Task: estimate the DFT (PBEsol) result for Nb2TaO6 (space group P4_2/mnm).
Answer: D_calc 7.28 g cm⁻³, ΔE vs. competing phases 31 meV per atom and total density of states (TDOS) at E_F 0.24 per eV per atom

Q: What does r²SCANh give for Ga15ZnCu16Se16S15At (space group P1)?
A: The D_calc is 5.17 g cm⁻³ and the ΔE vs. competing phases is 20 meV per atom.

Task: estimate the r²SCAN+rVV10 result for Mg5Al2Te4Se4 (space group I-4m2).
Answer: D_calc 3.71 g cm⁻³, ΔE vs. competing phases 74 meV per atom and cohesive energy 3.53 eV per atom

Q: What does r²SCAN+rVV10 give for AlGa5Fe2 (space group C2/m)?
A: The D_calc is 6.60 g cm⁻³, the ΔE vs. competing phases is 2 meV per atom and the cohesive energy is 3.72 eV per atom.

Task: estimate the r²SCAN+rVV10 result for Ga5Y4Sr (space group Cmcm).
Answer: D_calc 5.28 g cm⁻³, ΔE vs. competing phases 21 meV per atom, cohesive energy 4.15 eV per atom and total density of states (TDOS) at E_F 0.46 per eV per atom

Q: What does r²SCAN+U+rVV10 give for Co16MoO37Te7 (space group P1)?
A: The D_calc is 5.63 g cm⁻³ and the ΔE vs. competing phases is 27 meV per atom.

Task: estimate the r2SCAN meta-GGA result for InB4O6 (space group R-3).
Answer: D_calc 3.12 g cm⁻³, ΔE vs. competing phases 121 meV per atom and cohesive energy 6.21 eV per atom

Q: What does r2SCAN meta-GGA give for Hf5Sc2RbN8 (space group R-3m)?
A: The D_calc is 9.75 g cm⁻³, the ΔE vs. competing phases is 16 meV per atom, the cohesive energy is 6.80 eV per atom and the total density of states (TDOS) at E_F is 0.19 per eV per atom.

Q: What does r2SCAN meta-GGA give for TiHf2Li6N6 (space group P-31m)?
A: The D_calc is 6.17 g cm⁻³, the ΔE vs. competing phases is 22 meV per atom and the cohesive energy is 5.01 eV per atom.

Q: What does r²SCAN+rVV10 give for MoKTe2 (space group P-1)?
A: The D_calc is 6.01 g cm⁻³, the ΔE vs. competing phases is 184 meV per atom and the cohesive energy is 3.49 eV per atom.

Task: estimate the r²SCAN+rVV10 result for NH4CsAg2Cd2I8 (space group P222).
Answer: D_calc 4.70 g cm⁻³, ΔE vs. competing phases 8 meV per atom and cohesive energy 2.63 eV per atom

Q: What does r²SCANh give for Mg15BAsS15 (space group R3m)?
A: The D_calc is 2.20 g cm⁻³ and the ΔE vs. competing phases is 117 meV per atom.

Q: What does r2SCAN meta-GGA give for Li2IrB2 (space group P4/mbm)?
A: The D_calc is 7.07 g cm⁻³, the ΔE vs. competing phases is 456 meV per atom, the cohesive energy is 4.52 eV per atom and the total density of states (TDOS) at E_F is 0.36 per eV per atom.

Task: estimate the r²SCAN+U+rVV10 result for Cu2Si3O7 (space group Cmc2_1).
Answer: D_calc 3.22 g cm⁻³ and ΔE vs. competing phases 73 meV per atom

Q: What does r2SCAN meta-GGA give for TaHfSc2N4 (space group P4/mmm)?
A: The D_calc is 9.47 g cm⁻³, the ΔE vs. competing phases is 100 meV per atom, the cohesive energy is 7.08 eV per atom and the total density of states (TDOS) at E_F is 0.27 per eV per atom.

Q: What does r2SCAN meta-GGA give for Cu4PdDy (space group F-43m)?
A: The D_calc is 10.15 g cm⁻³, the ΔE vs. competing phases is -30 meV per atom and the total density of states (TDOS) at E_F is 0.62 per eV per atom.

Task: estimate the r2SCAN meta-GGA result for Zn5Be16Pd3H (space group R3m) (NM calculation).
Answer: D_calc 5.51 g cm⁻³, cohesive energy 3.48 eV per atom and total density of states (TDOS) at E_F 0.169 per eV per atom

Task: estimate the r2SCAN meta-GGA result for Cs3KNa8B4O12 (space group Pmm2).
Answer: D_calc 3.60 g cm⁻³, ΔE vs. competing phases 4 meV per atom and cohesive energy 4.64 eV per atom

Task: estimate the r²SCAN+rVV10 result for TlSbSi2Se6 (space group P-1).
Answer: D_calc 4.72 g cm⁻³ and cohesive energy 3.53 eV per atom

Task: estimate the r2SCAN meta-GGA result for anti-rutile dititanium nitride.
Answer: D_calc 4.95 g cm⁻³, cohesive energy 6.18 eV per atom and total density of states (TDOS) at E_F 0.454 per eV per atom
Experiment gives it a density of 4.91 g/cm³ (X-ray density).

Q: What does r²SCAN+rVV10 give for TlSi6 (space group R-3m) (no spin)?
A: The D_calc is 4.08 g cm⁻³, the cohesive energy is 4.39 eV per atom and the total density of states (TDOS) at E_F is 0.07 per eV per atom.

Q: What does DFT (PBEsol) give for TiPdPr2O7 (space group Imma)?
A: The D_calc is 6.54 g cm⁻³.

Task: estimate the r²SCAN+rVV10 result for Mo6AcLiSe6S2 (space group P1).
Answer: D_calc 6.97 g cm⁻³, ΔE vs. competing phases 13 meV per atom and cohesive energy 4.98 eV per atom

Q: What does r²SCAN+rVV10 give for Bi3SbS6 (space group Pc)?
A: The D_calc is 6.26 g cm⁻³, the ΔE vs. competing phases is 3 meV per atom and the cohesive energy is 3.31 eV per atom.

Q: What does r2SCAN meta-GGA give for Nb2Se (space group C2/m)?
A: The D_calc is 7.73 g cm⁻³, the ΔE vs. competing phases is -20 meV per atom, the cohesive energy is 5.75 eV per atom and the total density of states (TDOS) at E_F is 0.47 per eV per atom.

Task: estimate the r2SCAN meta-GGA result for Ni2Cu4TlSe4 (space group C2/m).
Answer: D_calc 7.28 g cm⁻³, cohesive energy 3.53 eV per atom and total density of states (TDOS) at E_F 0.229 per eV per atom

Task: estimate the r2SCAN meta-GGA result for ZnCu2O4 (space group Fd-3m).
Answer: D_calc 6.03 g cm⁻³, ΔE vs. competing phases -16 meV per atom and cohesive energy 3.88 eV per atom

Q: What does r2SCAN meta-GGA give for CrTlGeSeS3 (space group P-1)?
A: The D_calc is 4.59 g cm⁻³, the ΔE vs. competing phases is 36 meV per atom and the cohesive energy is 3.61 eV per atom.

Q: What does r2SCAN meta-GGA give for Ti7MnO16 (space group P-1)?
A: The D_calc is 4.44 g cm⁻³, the ΔE vs. competing phases is 18 meV per atom and the cohesive energy is 6.54 eV per atom.

Q: What does r2SCAN meta-GGA give for ZnBaGe (space group P6_3/mmc)?
A: The D_calc is 5.52 g cm⁻³, the ΔE vs. competing phases is -52 meV per atom, the cohesive energy is 3.06 eV per atom and the total density of states (TDOS) at E_F is 0.17 per eV per atom.

Q: What does r2SCAN meta-GGA give for ScZr2TlC2S2 (space group R-3m)?
A: The D_calc is 6.22 g cm⁻³, the ΔE vs. competing phases is 239 meV per atom, the cohesive energy is 5.92 eV per atom and the total density of states (TDOS) at E_F is 0.12 per eV per atom.

Q: What does r2SCAN meta-GGA give for GeAs2O5 (space group Pbcn)?
A: The D_calc is 5.13 g cm⁻³, the ΔE vs. competing phases is 139 meV per atom and the cohesive energy is 4.31 eV per atom.